Within rev-vdW-DF2, the reaction N2H4* → 2 NH2* on Mo(110) precovered with 2.9 (CH3)3CN per nm² (1.75 nm² cell) (remark: this method missed its lab check on clean surfaces' barriers; any barrier to entering the layer is left out) is found to have an energy of the transition state relative to the gas-phase reactant of -0.81 eV.
the reaction HI* → H* + I* on Ru(0001) precovered with 1.9 chd per nm² (1.59 nm² cell, chd: 1,3-cyclohexadiene) was studied in optB88-vdW//rev-vdW-DF2 (remark: the same calculation in rev-vdW-DF2 missed its lab check on clean surfaces' barriers; any barrier to entering the layer is left out; the saddle is mainly another motion than the bond's breaking; the top lies below the separated reactants or products), where its energy of the transition state relative to the gas-phase reactant equals -0.77 eV.
HCOOH(ads) → HCO(ads) + OH(ads) on Rh(111) at an acac precoverage of 1.9 nm⁻² (1.57 nm² cell, acac: acetylacetonate) was studied in rev-vdW-DF2 (remark: this method missed its lab check on clean surfaces' barriers; any barrier to entering the layer is left out), where its energy of the transition state relative to the gas-phase reactant equals -0.42 eV.